{"compound": "clean TiN(100) surface", "system": "TiCl4 adsorbed on a full inhibitor layer of acetic acid (bound by AcOH → C2H3O2* + ½ H2; 5.6 per nm²), 1.78 nm² surface unit cell", "method": "r²SCAN+rVV10", "remark": "the adsorbed precursor is ionized, so this holds only at about one per cell", "minimum Cl(molecule)–H(inhibitor) distance [Å]": 2.70, "vertical distance of the precursor's Ti above the undisturbed layer's highest heavy atom [Å]": 3.3, "net molecular charge in the adsorbed state (Bader partitioning) [e]": -0.49}
{"compound": "cubic diamond (C)", "system": "Cu(C), neutral defect with 3 unpaired electrons", "method": "r²SCAN + T-matrix", "remark": "not checked against measurements; leaves out scattering by the defect's spin or reorientation", "resonant frequency of phonon–defect scattering [THz]": 7.1}
{"compound": "the gas-phase reaction cyclo[CH(CH2CH3)CH2CH2CH2CH2] → cyclo[C(CH2CH3)CH2CH2CH2CH] + H2", "method": "RPBE//PBE0-D3(BJ)", "remark": "not checked against measurements", "molar reaction enthalpy at 298 K [kJ/mol]": 79.4}
{"compound": "anatase-structured TiO2", "system": "pseudomorphic (100) layer, biaxial strain ε_∥ = +2%, Imma", "method": "LDA", "remark": "not checked against measurements", "strain-induced energy change ΔE from the zero-stress state [meV per formula unit]": 25.0, "in-plane stress (σ_xx + σ_yy)/2 (tensile positive) [GPa]": 5.7}
{"compound": "bare Rh(111)", "system": "C atom (in C6H14NSi; bonded to 3 H and C; one of 4 alike) of reacted SiH3(NiPr2) (split into C6H14NSi (on Rh) and 3 × H (on Rh)), coverage 1.01 per nm²", "method": "PBEsol ΔSCF on r²SCAN+rVV10 geometries", "remark": "its lab check passed, but had no case like this; other products may be lower; the hole is probably overscreened in this small cell; a charge-transfer final state, so the main line may lie higher", "E_B(C 1s) (E_F = 0, calibrated to one experimental line) [eV]": 284.53}
{"compound": "transition state of the gas-phase silylation MoCp(CO)2(NO) + SiH4 → Mo(SiH3)(CO)2(NO) + CpH", "system": "singlet-state reaction", "method": "ωB97X-D3(BJ)", "imag. freq. (abs. value) [1/cm]": 199, "d(Mo–H) of the additional bond between the reactants [Å]": 2.05, "Mayer bond order of the additional Mo–H bond between the two reactants": 0.17, "Hirshfeld fragment charge (first reactant) [e]": 0.10, "magnitude of the net spin population on the first reactant's atoms": 0.02}
{"compound": "(Ca, Zr)-codoped w-AlN with Ca on 8.33% and Zr on 8.33% of cation sites", "system": "(0001) film, -1% biaxial strain, one Al40Ca4Zr4N48 SQS, single-domain", "method": "PBEsol", "remark": "the same calculation in r2SCAN+rVV10 missed its lab check", "piezoelectric charge constant d33,f of a clamped film, perpendicular to the film plane [pm/V]": 5.54}
{"compound": "gaseous Mo(NCMe)", "system": "name: (acetonitrile)molybdenum", "method": "ωB97M-V without VV10//ωB97X-D3(BJ)", "magnitude of the dipole moment [D]": 3.10}
{"compound": "clean (0001) face of Al2O3 in the alpha phase", "system": "C atom (bonded to 2 O, and to O of the surface) of intact adsorbed CO2, surface coverage 0.73 nm⁻²", "method": "r²SCAN+rVV10", "shortest C–O bond length [Å]": 1.23, "length of the longest carbon–oxygen bond [Å]": 1.28, "length of the C-O bond to the substrate [Å]": 1.39, "height h above the top non-H atom of the adsorbate-free slab [Å]": 1.3}
{"compound": "S substituting for Si at the (103)[010] symmetric tilt grain boundary in C11b MoSi2", "system": "one solute atom per 0.99 nm²", "method": "PBEsol", "remark": "not checked against measurements", "Rice-Wang ΔW_sep per solute, no solute migration to a better surface site after cleavage (< 0 embrittling) [eV]": -1.61}
{"compound": "an isolated pair of neutral Sc and Ti atoms", "system": "lowest electronic state found, the interaction energy over the bare nuclei's repulsion", "method": "scalar-relativistic r²SCAN", "remark": "not checked against measurements; r2SCAN's free Ti atom has a configuration that isn't the lowest in CCSD(T)", "Coulomb screening function at an internuclear distance of 1.4 Å": 0.00207, "Coulomb screening function at an internuclear distance of 1.5 Å": 0.00117, "Coulomb screening function at an internuclear distance of 1.6 Å": 0.000565, "Coulomb screening function at an internuclear distance of 1.8 Å": -4.68e-05, "Coulomb screening function at an internuclear distance of 2 Å": -0.000317}
{"compound": "gas-phase dissociative ionization e⁻ + Hf(OtBu)2 → Hf(OtBu) + OtBu⁺ (rearranged) + 2 e⁻", "method": "PBE0-D3(BJ)//ωB97X-D3(BJ)", "remark": "not checked against measurements", "E_th (thermochemical, 0 K) [eV]": 11.05}